molybdenum disilicide [#225] was studied in PBE, where its D$_{calc}$ equals 5.033 g/cm^3, its average nearest-neighbor distance ⟨d$_{NN}$⟩ equals 2.536 angstrom, its length of lattice vector a equals 5.856 angstrom and its minimum nearest-neighbour distance for Mo equals 2.536 angstrom. When MoSi2 (C11b, I4/mmm) is measured, the density is 6.21 g/cm³.